Computed values

Si(001)-(2×1):H surface (termination intact outside the sites involved), band of the antisymmetric deformation of SiH3 bonded to Ge (2 modes per cell) at the reacting site after the step SiH3CH3(g) → SiH3* + CH3* (at the two atoms of one dimer (bare Ge and bare Ge)), 2.4 nm² cell; PBEsol (remark: the product may have lower forms); harmonic wavenumber (intensity-weighted mean): 889 cm-1
Q³ α-cristobalite SiO$_2$(101) surface (4.9 SiOH nm⁻²), band of the twist of SiH2 bonded to two O (one mode per cell) at the reacting site after the step O-SiH2I* + H2O → O-SiH2(OH)* + HI (earlier: SiH2I2 binds at O-H and loses I as HI), 1.6 nm² cell; PBEsol (remark: such values missed their lab check in r2SCAN+rVV10; the product may have lower forms); harmonic wavenumber: 744 cm-1